| Compound | Space group | Case | Method | Result |
|---|---|---|---|---|
| Rb2Pb2Si4O11 | C2 | - | DFT (r2SCAN) | electronic permittivity 2.79; lowest optical vibration at Γ 40 cm⁻¹; highest vibration at Γ, with the longitudinal shift 1132 cm⁻¹ |
| CsLuO2 | Ima2 | - | DFT (r2SCAN) | electronic permittivity 3.17; lowest optical vibration at Γ -32 cm⁻¹; highest vibration at Γ, with the longitudinal shift 728 cm⁻¹ |
| Y2Ti3O9 | Cc | temperature: 300 | PET-MAD, anharmonic (SCPH), static frequency at 300 K, on a structure that the potential relaxed and DFT didn't | static frequency of the lowest optical mode at Γ at 300 K by SCPH in a learned potential 51 cm⁻¹ |
| Ca3SnS4 | R3m | - | r2SCAN+rVV10 | density-of-states mass of the electrons 0.72 mₑ; electron mass in the lightest direction 0.26 mₑ; electron mass in the heaviest direction 0.29 mₑ; electrons' distance to the next band at their edge 0.00 eV; density-of-states mass of the holes 0.05 mₑ; hole mass in the lightest direction 0.05 mₑ |